Calculated properties

When Al on Si's site next to Te on Si's site in diamond cubic Si (Fd-3m) (charge 0, spin 1/2, about C3v symmetry, nucleus: Si with 3 Si at 2.34 Å and 1 Te at 2.62 Å, with the most spin, mean of 3 alike) is calculated with r2SCAN on HSE06 geometries (remark: the cell is far too small for this state), the ∫(ρ↑ − ρ↓) dV over the atom's Voronoi cell is 0.086 electrons.
When an O atom (bonded to C and Si, and to Hf of the surface) of intact adsorbed SiMe3(OMe) on fluorinated monoclinic HfO2(-111) surface (18.3 F/nm²) (at a coverage of 0.76/nm²) is calculated with HSE06 ΔSCF on r2SCAN+rVV10 geometries (remark: its lab check passed, but had no case like this; the surface is metastable, as it has a lower form; a bond of the surface opens), the O 1s BE (vs. E_vac of the adsorbate-free surface, one-point calibration to experiment) is 540.19 eV and the O 1s CLS relative to the substrate component is 2.24 eV.
When V_In close to the interface of HfO2 and In-terminated InAs(001) (site bound to 2 As and 2 O in InAs, 1.0 Å from interface 2, where its lower cation-terminated (001) face meets HfO2) is calculated with HSE06 hybrid DFT (remark: one site in one model; one charge is only metastable; the defect moves or rebonds away from this site; this method missed its lab check), the E_T,vert(+2→+3) − E_V(InAs) is -0.06 eV, the structural relaxation energy after vertical charging, q = +2 to q = +3 is 0.60 eV and the mass-weighted displacement ΔQ between charge states +3 and +2 is 8.9 amu^½ Å.
When hexagonal 2H-MoSe2 (P63/mmc) with Se sites 1% occupied by I (3.2×10²⁰ dopants/cm³) (layered bulk crystal, periodic neutral dopants, pristine r2SCAN+rVV10 cell, no SOC) is calculated with r2SCAN on r2SCAN+rVV10 geometries (remark: the same calculation in HSE06 missed its lab check), the rigid-band electron optical effective mass of the undoped host at equal carrier density is 0.638 m0 and the unscreened plasmon energy of the undoped host at matched electron density in the rigid-band approximation (RBA) is 0.835 eV.
We ran rev-vdW-DF2 on r2SCAN+rVV10 geometries on the reaction Zn-O + HF → Zn-F + H-O of one molecule with one Zn-O bond in Zn2SiO4 with an amorphous structure (for cleavage of one typical Zn–O bond of length 2.09 Å, Zn center bound to 4 O, departing O bound to 1 Si and 3 Zn, angles at O of 89°, 104° and 121° to the bond) (remark: the same calculation in r2SCAN+rVV10 missed its lab check on reaction energies; a learned potential made the glass; other bonds change too; the search is unsure in glasses with a metal; the molecule falls apart with no barrier) and found that its reaction energy relative to the gas-phase molecule and the pristine glass (negative = exothermic) is 0.74 eV.
When the reaction CoCp2 → Co(C5H5)* + C5H5* (dissociative adsorption) on bare Al(111) surface (1.10 nm² surface cell) is calculated with r2SCAN+rVV10, the zero-point correction to E_ads before reaction is 0.02 eV and the ΔZPE of reaction (separated reactants → product) is -0.01 eV.
When a Si atom (bonded to 2 O at 1.70 to 1.80 Å and 2 Si at 2.41 to 2.44 Å; 0.0 Å from the defect's centre; 0.1 Å into the Si from the interface) at a Si dangling bond (backed by two Si and one O) (charge +1; 0.1 Å into the Si from the interface) in a stack of Al2O3 on Si(001) is calculated with r2SCAN ΔSCF on HSE06 geometries (remark: atoms' shifts narrowly missed their lab check; one small model of the interface; the frozen core made Si's shifts 12% too large in test molecules), the ΔE_B(Si 2p) relative to the same atom in the defect-free system is 1.91 eV.
We ran r2SCAN+rVV10 on Mg-doped monoclinic HfO2 (P21/c) with 3.12% of cation sites doped, charge-compensating O vacancies on 1.56% of O sites and uncompensated O vacancies on a further 3.12% (unstressed, disorder represented by a single Hf31MgO61 quasirandom cell) (remark: not checked against measurements) and found that its B_H is 187 GPa and its Hill-averaged shear modulus is 98 GPa.
When an O atom (bonded to Mo, and to Ir of the surface) of intact adsorbed MoOCl4 on Ir(111), with a quarter layer of O in fcc hollows (2×2) (coverage 0.98 per nm²) is calculated with r2SCAN on r2SCAN+rVV10 geometries (remark: at best metastable, as a reacted form is lower), the net Bader charge of the oxygen atom in the ground state is -0.81 e, the Q_Bader of O (final state, incl. core-hole charge) is -0.61 e and the number of electrons gained by the adsorbate on core-hole formation from Bader analysis, which overestimates the charge transfer is 0.86.
We ran HSE06 on r2SCAN geometries on an O atom (bonded to 2 In and 2 Zn; to 1 In and 2 Zn without the defect; 2.61 Å from the defect) at an O vacancy with one H 3.7 Å away (charge +1; as H on metal; the missing O was bonded to 3 In and 1 Zn; the metals nearest to the vacant site are Zn at 1.6 Å, In at 2.1 Å, In at 2.6 Å, Zn at 3.0 Å and In at 3.0 Å) in amorphous indium gallium zinc oxide with an atomic ratio of In:Ga:Zn = 5:1:3 (remark: such values missed their lab check; a learned potential made the glass) and found that its ¹⁷O C_Q is -2.30 MHz.
We ran ωB97X-D3(BJ) on the reactant complex of the gas-phase oxidative addition Ir(hfac)(CO) + CH3CH2I → Ir(C2H5)(hfac)I(CO) (singlet; hfac: hexafluoroacetylacetonate) and found that its molar entropy at 298 K and 1 bar referenced to the isolated reactants is -165.5 J/(mol K) and its sum of Hirshfeld charges on the atoms of the first reactant is -0.31 e.
When the band of the Ga-O stretch of OH bonded to Ga (one mode per cell) at the reacting site before the step O-AlCl2* + H2O → O-AlCl(OH)* + HCl (earlier: AlCl3 monomer binds at O-H and loses Cl as HCl) on amorphous InGaZnO4 with 6.9 OH per nm² (1.2 nm² cell) is calculated with GGA-PBEsol (remark: such values missed their lab check in r2SCAN+rVV10; one small patch, and a learned potential made the glass), the harmonic frequency ω is 599 1/cm.
We ran HSE06+rVV10 on r2SCAN+rVV10 geometries on single Mn atom on freestanding 1T-SnS2 monolayer with one S vacancy in the top S layer (remark: the same calculation in r2SCAN+rVV10 missed its lab check; a lower state that displaces an atom of the sheet isn't counted) and found that its E_b at the lowest-energy site, relative to the free atom (positive = bound) is 3.46 eV and its lowest-energy-site energy with respect to an adatom on the pristine monolayer is -0.63 eV.
When the complex formed by substitutional N and substitutional Al in diamond (C) (lowest-energy configuration for each charge state) is calculated with DD-r2SCAN, the relaxation volume ΔV_rel of the -1 charge state, Fermi energy at the valence band edge is 11.4 Å^3, the relaxation volume ΔV_rel of the -1 charge state, Fermi energy at the conduction band edge is 10.5 Å^3, the minimum dE_f/dε over defect orientations for biaxial tensile strain in the (001) plane, q = -1, E_F at the VBM is -655 meV/%, the biaxial strain coefficient of the defect formation energy ((001) plane, tensile positive), highest value over all orientations, charge state -1, Fermi energy at the valence-band edge is -474 meV/%, the dE_f/dε for uniaxial stress ∥ [110] (ε > 0 in tension, q = -1, E_F = E_VBM, min. over orientations) is -405 meV/% and the max. dE_f/dε over orientations (uniaxial stress ∥ [110], tensile ε > 0, q = -1, E_F = E_VBM) is -221 meV/%.
When N on O's site next to a vacancy of O in alpha-Al2O3 (R-3c) (net spin 0 μB at charge +3 and 1 μB at charge +2, in a metastable form at charge +3) is calculated with DD-r2SCAN, the E(+3/+2) - E_VBM is 1.60 eV and the E_CBM - E(+3/+2) is 8.55 eV.
We ran LAK on r2SCAN geometries on an O atom (bonded to 3 In; 2.26 Å from the defect) at an O vacancy holding two H (charge +2; as one H on metal and a hydroxyl; the missing O was bonded to 2 In and 1 Ga; nearest metals Ga at 1.8 Å, In at 2.0 Å, In at 2.3 Å, In at 3.2 Å and In at 3.5 Å) in amorphous indium gallium zinc oxide with an atomic ratio of In:Ga:Zn = 10:1:1 (remark: such values missed their lab check; a learned potential made the glass) and found that its ¹⁷O C_Q is 3.76 MHz.
When polar orthorhombic (Pca21) HfO2 with Be on 3.12% of the cation sites and compensating vacancies on 1.56% of the O sites ((111) film at -2% biaxial strain, one quasi-random Hf31BeO63 cell, single domain, axis 1 the long one and 3 along the polarization as counted from fluorite) is calculated with r2SCAN meta-GGA (remark: not checked against measurements), the d33,f along the film normal is -2.58 pm/V.
When ferroelectric Pca21-phase Hf0.5Zr0.5O2 with uncompensated V_O (3.12% of O sites) ((111) film, ε_xx = ε_yy = 0%, single SQS cell (Hf16Zr16O62), lowest unconstrained switching pathway found, 32 f.u. switched) is calculated with r2SCAN+rVV10 (remark: not checked against measurements; a path that begins at a vacancy wasn't tried), the polarisation switching barrier is 53.8 meV per formula unit.
We ran r2SCAN+rVV10 on Rh(111) + 5.4 Br/nm² (adsorbed on the bare surface) (0.75 nm² surface cell) (remark: r2SCAN+rVV10's magnetism here may be an artefact) and found that its number of broken back bonds per cell is 0.
When scission of W(CH3)6* into W(CH3)5* and CH3* on Si-terminated WSi2 (112) in its tetragonal form, precovered with 3.2 N(CH3)2 per nm² (surface cell area 1.24 nm²) is calculated with harmonic transition-state theory on optB88-vdW//rev-vdW-DF2 (remark: the same calculation in rev-vdW-DF2 missed its lab check on clean surfaces' barriers; may be too fast, as any rise to the separated fragments isn't counted), the log10 of the rate constant of the forward reaction in s⁻¹ at 200 °C is 8.4, the log10 of the rate constant of the forward reaction in s⁻¹ at 300 °C is 9.2, the log10 of the rate constant of the forward reaction in s⁻¹ at 400 °C is 9.7 and the log10(s_r) at 300 °C, with s_r the reactive sticking coefficient without blocking by the layer is -0.9.
We ran r2SCAN meta-GGA on a Ga atom (bonded to 4 O; 2.61 Å from the defect) at an O vacancy with one H 3.9 Å away (charge +1; as H on metal; the missing O was bonded to 3 Ga; the metals nearest to the vacant site are Ga at 1.8 Å, Ga at 2.1 Å, Ga at 2.4 Å, Ga at 2.9 Å and Ga at 3.2 Å) in amorphous Ga-Zn mixed oxide with a molar Ga-to-Zn ratio of 5:1 (remark: not checked against measurements; a learned potential made the glass; without the cell's charged background, about 0.2 eV higher per unit of positive charge; with the core hole its sign may differ) and found that its initial-state Ga 1s core-level shift (CLS) from the mean Ga binding energy in the defect-free film is 0.17 eV and its defect-induced initial-state shift in the Ga 1s binding energy of the same atom is -0.04 eV.
We ran HSE06 hybrid DFT on Sb on Y's site in cubic Y2O3 (Ia-3) (on the Y site with 6 O neighbours at a mean 2.28 Å, net spin 1 μB at charge +1 and 0 μB at charge 0) (remark: one charge is never the lowest (negative U); such values missed their lab check) and found that its PL FWHM (0 K, electron capture, initial charge +1) is 0.57 eV.
We ran DD-RSH-CAM on Cr on Al's site in Al7BN8 (Cm) (an ordered alloy, on the 4b site with 4 N neighbours at a mean 1.90 Å) (remark: less sure for a partly filled d or f shell; this method missed its lab check) and found that its E(+2/+1) - E_VBM is 0.65 eV, its E_CBM - E(+2/+1) is 5.24 eV, its E(+1/0) - E_VBM is 2.50 eV, its donor ionization energy (+1/0) is 3.40 eV, its acceptor ionization energy (0/-1) is 3.80 eV and its E_CBM - E(0/-1) is 2.10 eV.
When Sc replacing Mg in rock-salt MgO (charge 0, spin 1/2, about D4h symmetry, nucleus: O with 6 Mg at 2.09 to 2.11 Å, 4.71 Å from the atom with the most spin, mean of 8 alike) is calculated with DD-PBE0 on HSE06 geometries, the isotropic part of the ¹⁷O hyperfine tensor is -0.92 MHz, the A_dip(¹⁷O) (A∥ = A_iso + 2A_dip) is -0.16 MHz, the ¹⁷O quadrupolar coupling constant C_Q is 0.19 MHz and the ∫(ρ↑ − ρ↓) dV over the atom's Voronoi cell is 0.001 electrons.
We ran GGA-PBEsol on polar orthorhombic ZrO2 (space group 29) with cation-site Sc at 12.5% and compensating O vacancies on 3.12% of the O sublattice ((001)-oriented film, ε = +2% (biaxial), one Zr28Sc4O62 special quasirandom structure, monodomain, x1 along the long cell axis, x3 along P referenced to fluorite) (remark: not checked against measurements) and found that its elastic modulus C44 is 63 GPa, its elastic modulus C55 is 37 GPa and its elastic modulus C66 is 68 GPa.
We ran RPBE//rev-vdW-DF2 on the reaction TaCp2N* → TaCpN* + (Cp)* on N-terminated ε-TaN(10-11) (remark: this method puts whole depositions too far uphill; an adsorbate's ring lies on the surface, and has nearly left its metal) and found that its reaction energy for separately adsorbed reactants and products is -0.60 eV.
When the band of the bend of OH bonded to Si (mixed with the Si-O stretch of OH bonded to Si; one mode per cell) at the reacting site before the step O-H* + O-Hf(NEtMe)3* → (O)2Hf(NEtMe)2* + HNEtMe (earlier: Hf(NEtMe)4 binds at O-H and loses NEtMe as HNEtMe) on amorphous SiO2 surface with 4.1 OH groups per nm² (cell area 1.5 nm²) is calculated with r2SCAN+rVV10 (remark: one small patch, and a learned potential made the glass), the share of the assigned vibration in the band is 45 %.
When the complex formed by Hf replacing La and Al replacing La in hexagonal La2O3 (P-3m1) (defect charge -1, C1 point symmetry) is calculated with PBEsol at r2SCAN's lattice, the average distance between the defect Al atom and 4 neighboring O atoms is 1.806 angstrom.
We ran ωB97X-D3(BJ) on the gas-phase reaction between GeH4 and atomic O yielding GeH3 and OH by abstraction and found that its d(O–H) of the new bond in the second product is 0.98 angstrom, its MBO of the newly formed O–H bond in product 2 is 0.99 and its Hirshfeld partial charge q(O) in the second product is -0.17 e.
When an interstitial metal impurity, Y, in hydrogenated amorphous Si with 10 at.% H (charge +3, Fermi level at the gap centre, ⟨lowest-energy site⟩ averaged over the simulation cells) is calculated with r2SCAN meta-GGA (remark: not checked against measurements; a learned potential made the glass; the glass settled further in some cells), the solution energy with bulk yttrium as the reference state is -0.24 eV and the solution energy relative to a free Y atom is -4.35 eV.
When the Cl interstitial in AlTi2N (P6_3/mmc) (lowest-energy site, Cl coordinated by 2 Ti and 3 Al) is calculated with r2SCAN meta-GGA, the Bader charge on Cl is -1.35 e and the QTAIM atomic basin volume of Cl is 18.7 Å^3.
We ran RPBE on a single tungsten adatom on Ta(110) whose surface layer is a quarter Zn (remark: not checked against measurements; the added element's arrangement is assumed) and found that its lowest hopping diffusion barrier is 1.301 eV and its exchange-mechanism migration barrier of the adatom at the surface is 0.837 eV.